Calculated properties

[GGA-PBEsol] NiIrY2 (space group P2_1/m, no. 11), (100) facet, 15.6-Å-thick slab: ⟨d_NN⟩ = 2.691 Å, extent of the slab's atomic coordinates along the surface normal = 13.33 Å, shortest interatomic distance d_min = 2.492 Å
[LDA] NiAg2Cu2Ir2 (space group Cm): DOS near E_F (about ±0.4 eV) = 1.158 states/eV per atom